At the r²SCAN level, PrScSi [I4/mmm, No. 139] shows a R(450 nm) of 47 %, a R(550 nm) of 46 %, a R(633 nm) of 50 % and a R(650 nm) of 50 %. According to r²SCAN, BaCuZnGa2 [I-4m2, No. 119] has an average QTAIM charge of Ba of 1.22 e, an average QTAIM charge of Cu of -0.34 e, an average QTAIM charge of Zn of -0.16 e and an average QTAIM charge of Ga of -0.37 e. According to HSE06, NiIn2SnTe [P4/mmm, No. 123] has a calculated bandgap of 0.00 eV. At the r²SCAN level, SmIr3B2 [P6/mmm, No. 191] shows a D(E_F) of 0.29 per eV per atom. At the r2SCAN+rVV10 level, AgPSe3 [C2/m, No. 12] shows a splitting of the top two valence bands of 0.00 eV. According to r2SCAN+rVV10, La2ZnSb4 [P-4m2, No. 115] has an interband imaginary permittivity ε″ at 3 eV of 16 and an interband imaginary permittivity ε″ at 5 eV of 8.8. According to r²SCAN, Tl2Zn(H2P2O7)2·2H2O [P-1, No. 2] has a modulus of rigidity (G) of 11.3 GPa, a Young's modulus of elasticity of 29.3 GPa, a Poisson's ratio (μ) of 0.29, a D_calc of 3.87 g cm⁻³, an incompressibility K of 22.4 GPa and a universal anisotropy factor A_U of 2.3. According to r²SCAN, the 119Sn Mössbauer spectrum of Sr2Y2Sn2S [I4/mmm] has an isomer shift (IS) at the Sn site relative to CaSnO3 or SnO2 of 1.83 mm/s, a quadrupole splitting (QS) at the Sn site of 0.51 mm/s, an EFG tensor eigenvalue V_zz for Sn of -6.13 ×10²¹ V/m² and a Sn quadrupolar asymmetry parameter η_Q of 0.00. According to r2SCAN+rVV10, CsNaTlAs [Imm2, No. 44] has a mean atomic volume of 36.5 Å^3/atom. According to r²SCAN, Zr2SiAsS2 [P-4m2, No. 115] has a 3p orbital population per S atom (occupied states) of 4.6 and a centre of gravity of the occupied S 3p states with respect to the Fermi energy of -4.87 eV. According to r²SCAN, La3In4Al2 [C2/m] has an ε′(633 nm) of -4.6 and an imaginary part of the relative permittivity at 633 nm of 23. At the r²SCAN level, RbAuF6 [R-3m, No. 166] shows a r2SCAN band gap without spin-orbit coupling of 2.83 eV. According to r2SCAN+rVV10, SrSn2Br6·5H2O [C2/c] has an enthalpy of formation of -1.19 eV per atom. At the r2SCAN+U+rVV10 level, Cd5MnBr12 [C2/m, No. 12] shows a mean atomic volume of 28.4 Å^3/atom. According to r²SCAN, Hf6CoBi2 [P-62m, No. 189] has an elastic stiffness constant C11 of 205 GPa, an elastic stiffness constant C12 of 95.4 GPa, an elastic stiffness constant C13 of 77.4 GPa, an elastic stiffness constant C33 of 188 GPa and an elastic stiffness constant C44 of 83.8 GPa. According to r²SCAN, Ca3Ag2Au2 [Cmmm, No. 65] has a nearest-neighbour Ag–Au distance of 2.83 Å, a NN Au–Au separation of 2.83 Å, a nearest-neighbour Ca–Au distance of 2.97 Å and a nearest-neighbour Ca–Ag distance of 3.23 Å.